First-principles data

Q: What does HSE06 give for a (100) slab of CV3 (thickness ≈ 8 Å, Nb substituted for the outermost V)?
A: The work function Φ is 4.55 eV.